When a (101̄0) slab of TiCr₂ (roughly 8 angstroms thick) is calculated with DFT-LDA, the vacuum work function is 3.93 eV.
We ran HSE06 hybrid DFT on a NiTi(001) slab in #11 (18.6 Å thick film) and found that its vacuum work function is 4.07 eV.
When a VRh₂Pt(100) slab in #40 (4.3 Å thick film) is calculated with HSE06 hybrid DFT, the vacuum work function is 5.18 eV.
When an Y₅Ru₄Ni(101) slab in #123 (13.2 Å thick film) is calculated with HSE06 hybrid DFT, the vacuum work function is 3.13 eV.
When a (11-20) film of CoCu2Al (about 8 Å thick) is calculated with DFT (PBEsol), the vacuum work function is 4.30 eV.
When a HfRh₆Al₅(010) slab in #65 (6.3 Å thick film) is calculated with r2SCAN+SOC, the vacuum work function is 4.82 eV.
When a Nb₂WMo₆(001) slab in #12 (9.8 Å thick film) is calculated with HSE06 hybrid DFT, the vacuum work function is 3.67 eV.
We ran DFT-LDA on a neutral As monovacancy (V(As)) in a sheet of As₂Te₃ (35-atom simulation cell) and found that its vacuum work function is 5.24 eV.